Calculated properties

## Fe5CoP3 (space group Amm2)
DFT-r2SCAN results
volume: 11 Å³ per atom

## monoclinic Li₃YMn₂Zr₂N₆ (space group Cm)
DFT-r2SCAN results
volume: 11 Å³ per atom